{"compound": "isolated O⁰–O⁰ atom pair", "system": "lowest electronic state found, spin-unrestricted", "method": "scalar-relativistic r2SCAN", "remark": "spin-contaminated, so the true ground state's may differ", "excess of α over β electrons at an interatomic distance of 0.25 Å": 2}
{"compound": "free pair of neutral aluminum and copper atoms", "system": "lowest electronic state found, spin-unrestricted", "method": "scalar-relativistic r2SCAN", "excess of α over β electrons at an interatomic distance of 0.2 Å": 0.00, "excess of α over β electrons at an interatomic distance of 0.25 Å": 2, "excess of α over β electrons at an interatomic distance of 0.3 Å": 2, "excess of α over β electrons at an interatomic distance of 0.35 Å": 2, "excess of α over β electrons at an interatomic distance of 0.4 Å": 2, "excess of α over β electrons at an interatomic distance of 0.45 Å": 2}
{"compound": "free pair of neutral iodine and thallium atoms", "system": "lowest electronic state found, spin-unrestricted", "method": "scalar-relativistic MP2", "remark": "unlike r2SCAN's", "excess of α over β electrons at an interatomic distance of 0.7 Å": 0.00, "excess of α over β electrons at an interatomic distance of 0.9 Å": 2}
{"compound": "free pair of neutral nickel and osmium atoms", "system": "lowest electronic state found, spin-unrestricted", "method": "scalar-relativistic r2SCAN", "excess of α over β electrons at an interatomic distance of 1.5 Å": 4, "excess of α over β electrons at an interatomic distance of 1.6 Å": 4, "excess of α over β electrons at an interatomic distance of 1.8 Å": 4, "excess of α over β electrons at an interatomic distance of 2 Å": 4}
{"compound": "free pair of neutral cadmium and indium atoms", "system": "lowest electronic state found, spin-unrestricted", "method": "scalar-relativistic ωB97M-V", "remark": "unlike r2SCAN's", "excess of α over β electrons at an interatomic distance of 0.5 Å": 3}
{"compound": "free pair of neutral cobalt and arsenic atoms", "system": "lowest electronic state found, spin-unrestricted", "method": "scalar-relativistic PBE0", "remark": "unlike r2SCAN's", "excess of α over β electrons at an interatomic distance of 0.45 Å": 0.00}
{"compound": "free pair of neutral neon and chlorine atoms", "system": "lowest electronic state found, spin-unrestricted", "method": "scalar-relativistic ωB97M-V", "remark": "unlike r2SCAN's", "excess of α over β electrons at an interatomic distance of 0.15 Å": 1, "excess of α over β electrons at an interatomic distance of 0.2 Å": 1}
{"compound": "free pair of neutral potassium and gallium atoms", "system": "lowest electronic state found, spin-unrestricted", "method": "scalar-relativistic r2SCAN", "excess of α over β electrons at an interatomic distance of 0.2 Å": 4, "excess of α over β electrons at an interatomic distance of 0.25 Å": 2, "excess of α over β electrons at an interatomic distance of 0.3 Å": 2, "excess of α over β electrons at an interatomic distance of 0.35 Å": 0.00, "excess of α over β electrons at an interatomic distance of 0.4 Å": 0.00, "excess of α over β electrons at an interatomic distance of 0.45 Å": 0.00}
{"compound": "free pair of neutral strontium and tungsten atoms", "system": "lowest electronic state found, spin-unrestricted", "method": "scalar-relativistic r2SCAN", "excess of α over β electrons at an interatomic distance of 0.35 Å": 4, "excess of α over β electrons at an interatomic distance of 0.4 Å": 0.00, "excess of α over β electrons at an interatomic distance of 0.45 Å": 0.00, "excess of α over β electrons at an interatomic distance of 0.5 Å": 0.00, "excess of α over β electrons at an interatomic distance of 0.6 Å": 0.00, "excess of α over β electrons at an interatomic distance of 0.7 Å": 0.00}
{"compound": "an isolated pair of neutral Ar and Os atoms", "system": "lowest electronic state found, spin-unrestricted", "method": "scalar-relativistic r2SCAN", "excess of α over β electrons at an interatomic distance of 1.3 Å": 2, "excess of α over β electrons at an interatomic distance of 1.4 Å": 2, "excess of α over β electrons at an interatomic distance of 1.5 Å": 2, "excess of α over β electrons at an interatomic distance of 1.6 Å": 2, "excess of α over β electrons at an interatomic distance of 1.8 Å": 2, "excess of α over β electrons at an interatomic distance of 2 Å": 4}
{"compound": "free pair of neutral sulfur and niobium atoms", "system": "lowest electronic state found, spin-unrestricted", "method": "scalar-relativistic r2SCAN", "excess of α over β electrons at an interatomic distance of 1.1 Å": 1, "excess of α over β electrons at an interatomic distance of 1.3 Å": 3, "excess of α over β electrons at an interatomic distance of 1.4 Å": 3, "excess of α over β electrons at an interatomic distance of 1.5 Å": 3, "excess of α over β electrons at an interatomic distance of 1.6 Å": 3, "excess of α over β electrons at an interatomic distance of 1.8 Å": 3}
{"compound": "an isolated pair of neutral B and Br atoms", "system": "lowest electronic state found, spin-unrestricted", "method": "scalar-relativistic CCSD(T)", "remark": "unlike r2SCAN's", "excess of α over β electrons at an interatomic distance of 0.7 Å": 0.00}
{"compound": "an isolated pair of neutral Fe and Hg atoms", "system": "lowest electronic state found, spin-unrestricted", "method": "scalar-relativistic r2SCAN", "excess of α over β electrons at an interatomic distance of 1.8 Å": 4, "excess of α over β electrons at an interatomic distance of 2 Å": 4, "excess of α over β electrons at an interatomic distance of 2.2 Å": 4, "excess of α over β electrons at an interatomic distance of 2.4 Å": 4, "excess of α over β electrons at an interatomic distance of 2.6 Å": 4}
{"compound": "free pair of neutral calcium and gallium atoms", "system": "lowest electronic state found, spin-unrestricted", "method": "scalar-relativistic r2SCAN", "excess of α over β electrons at an interatomic distance of 0.5 Å": 1, "excess of α over β electrons at an interatomic distance of 0.6 Å": 3, "excess of α over β electrons at an interatomic distance of 0.7 Å": 3, "excess of α over β electrons at an interatomic distance of 0.8 Å": 3, "excess of α over β electrons at an interatomic distance of 0.9 Å": 3, "excess of α over β electrons at an interatomic distance of 1 Å": 3}
{"compound": "an isolated pair of neutral He and V atoms", "system": "lowest electronic state found, spin-unrestricted", "method": "scalar-relativistic MP2", "remark": "unlike r2SCAN's", "excess of α over β electrons at an interatomic distance of 0.2 Å": 1, "excess of α over β electrons at an interatomic distance of 0.6 Å": 1}
{"compound": "an isolated pair of neutral V and Rb atoms", "system": "lowest electronic state found, spin-unrestricted", "method": "scalar-relativistic Hartree-Fock", "remark": "unlike r2SCAN's", "excess of α over β electrons at an interatomic distance of 0.25 Å": 2, "excess of α over β electrons at an interatomic distance of 0.3 Å": 4, "excess of α over β electrons at an interatomic distance of 0.7 Å": 2, "excess of α over β electrons at an interatomic distance of 0.8 Å": 2, "excess of α over β electrons at an interatomic distance of 2 Å": 4, "excess of α over β electrons at an interatomic distance of 2.2 Å": 4}
{"compound": "an isolated pair of neutral Ne and Xe atoms", "system": "lowest electronic state found, spin-unrestricted", "method": "scalar-relativistic r2SCAN", "excess of α over β electrons at an interatomic distance of 1.1 Å": 0.00, "excess of α over β electrons at an interatomic distance of 1.2 Å": 0.00, "excess of α over β electrons at an interatomic distance of 1.3 Å": 0.00, "excess of α over β electrons at an interatomic distance of 1.4 Å": 0.00, "excess of α over β electrons at an interatomic distance of 1.5 Å": 0.00, "excess of α over β electrons at an interatomic distance of 1.6 Å": 0.00}
{"compound": "free pair of neutral potassium and barium atoms", "system": "lowest electronic state found, spin-unrestricted", "method": "scalar-relativistic r2SCAN", "remark": "spin-contaminated, so the true ground state's may differ", "excess of α over β electrons at an interatomic distance of 3 Å": 1, "excess of α over β electrons at an interatomic distance of 3.25 Å": 1, "excess of α over β electrons at an interatomic distance of 3.5 Å": 1}
{"compound": "free pair of neutral chlorine and cadmium atoms", "system": "lowest electronic state found, spin-unrestricted", "method": "scalar-relativistic r2SCAN", "remark": "the basis may hold a barely bound electron too tightly", "excess of α over β electrons at an interatomic distance of 0.45 Å": 1}
{"compound": "free pair of neutral lithium and antimony atoms", "system": "lowest electronic state found, spin-unrestricted", "method": "scalar-relativistic Hartree-Fock", "remark": "unlike r2SCAN's", "excess of α over β electrons at an interatomic distance of 1.5 Å": 2}
{"compound": "an isolated pair of neutral Al and Cr atoms", "system": "lowest electronic state found, spin-unrestricted", "method": "scalar-relativistic LDA", "remark": "unlike r2SCAN's", "excess of α over β electrons at an interatomic distance of 0.9 Å": 1}
{"compound": "free pair of neutral carbon and scandium atoms", "system": "lowest electronic state found, spin-unrestricted", "method": "scalar-relativistic r2SCAN", "excess of α over β electrons at an interatomic distance of 0.4 Å": 1, "excess of α over β electrons at an interatomic distance of 0.45 Å": 1, "excess of α over β electrons at an interatomic distance of 0.5 Å": 1, "excess of α over β electrons at an interatomic distance of 0.6 Å": 1, "excess of α over β electrons at an interatomic distance of 0.7 Å": 1, "excess of α over β electrons at an interatomic distance of 0.8 Å": 1}
{"compound": "free pair of neutral sulfur and rhodium atoms", "system": "lowest electronic state found, spin-unrestricted", "method": "scalar-relativistic r2SCAN", "excess of α over β electrons at an interatomic distance of 0.25 Å": 3, "excess of α over β electrons at an interatomic distance of 0.35 Å": 1, "excess of α over β electrons at an interatomic distance of 0.4 Å": 1, "excess of α over β electrons at an interatomic distance of 0.45 Å": 1, "excess of α over β electrons at an interatomic distance of 0.5 Å": 1, "excess of α over β electrons at an interatomic distance of 0.6 Å": 1}
{"compound": "free pair of neutral chlorine and tellurium atoms", "system": "lowest electronic state found, spin-unrestricted", "method": "scalar-relativistic LDA", "remark": "unlike r2SCAN's", "excess of α over β electrons at an interatomic distance of 0.3 Å": 1}
{"compound": "free pair of neutral potassium and manganese atoms", "system": "lowest electronic state found, spin-unrestricted", "method": "scalar-relativistic r2SCAN", "excess of α over β electrons at an interatomic distance of 1.1 Å": 2, "excess of α over β electrons at an interatomic distance of 1.5 Å": 2, "excess of α over β electrons at an interatomic distance of 1.6 Å": 4, "excess of α over β electrons at an interatomic distance of 1.8 Å": 4, "excess of α over β electrons at an interatomic distance of 3.25 Å": 6}
{"compound": "an isolated pair of neutral S and Y atoms", "system": "lowest electronic state found, spin-unrestricted", "method": "scalar-relativistic ωB97M-V", "remark": "unlike r2SCAN's", "excess of α over β electrons at an interatomic distance of 1.2 Å": 1, "excess of α over β electrons at an interatomic distance of 1.3 Å": 1}
{"compound": "an isolated pair of neutral Tl and Pb atoms", "system": "lowest electronic state found, spin-unrestricted", "method": "scalar-relativistic r2SCAN", "excess of α over β electrons at an interatomic distance of 1 Å": 1, "excess of α over β electrons at an interatomic distance of 1.1 Å": 1, "excess of α over β electrons at an interatomic distance of 1.2 Å": 1, "excess of α over β electrons at an interatomic distance of 1.3 Å": 1, "excess of α over β electrons at an interatomic distance of 1.4 Å": 1, "excess of α over β electrons at an interatomic distance of 1.5 Å": 1}
{"compound": "free pair of neutral hydrogen and xenon atoms", "system": "lowest electronic state found, spin-unrestricted", "method": "scalar-relativistic r2SCAN", "excess of α over β electrons at an interatomic distance of 2 Å": 1, "excess of α over β electrons at an interatomic distance of 2.2 Å": 1, "excess of α over β electrons at an interatomic distance of 2.4 Å": 1, "excess of α over β electrons at an interatomic distance of 2.6 Å": 1, "excess of α over β electrons at an interatomic distance of 2.8 Å": 1}
{"compound": "an isolated pair of neutral Lu and Hf atoms", "system": "lowest electronic state found, spin-unrestricted", "method": "scalar-relativistic Hartree-Fock", "remark": "unlike r2SCAN's", "excess of α over β electrons at an interatomic distance of 1.6 Å": 5, "excess of α over β electrons at an interatomic distance of 1.8 Å": 5, "excess of α over β electrons at an interatomic distance of 2 Å": 5, "excess of α over β electrons at an interatomic distance of 2.2 Å": 5}
{"compound": "free pair of neutral manganese and bismuth atoms", "system": "lowest electronic state found, spin-unrestricted", "method": "scalar-relativistic MP2", "remark": "unlike r2SCAN's", "excess of α over β electrons at an interatomic distance of 0.7 Å": 0.00, "excess of α over β electrons at an interatomic distance of 1.8 Å": 2}
{"compound": "free pair of neutral yttrium and tantalum atoms", "system": "lowest electronic state found, spin-unrestricted", "method": "scalar-relativistic Hartree-Fock", "remark": "unlike r2SCAN's", "excess of α over β electrons at an interatomic distance of 0.9 Å": 0.00, "excess of α over β electrons at an interatomic distance of 1.4 Å": 2, "excess of α over β electrons at an interatomic distance of 1.5 Å": 2, "excess of α over β electrons at an interatomic distance of 1.6 Å": 2, "excess of α over β electrons at an interatomic distance of 1.8 Å": 2, "excess of α over β electrons at an interatomic distance of 2 Å": 6}
{"compound": "free pair of neutral xenon and lead atoms", "system": "lowest electronic state found, spin-unrestricted", "method": "scalar-relativistic Hartree-Fock", "remark": "unlike r2SCAN's", "excess of α over β electrons at an interatomic distance of 0.6 Å": 2, "excess of α over β electrons at an interatomic distance of 0.7 Å": 6, "excess of α over β electrons at an interatomic distance of 0.8 Å": 6}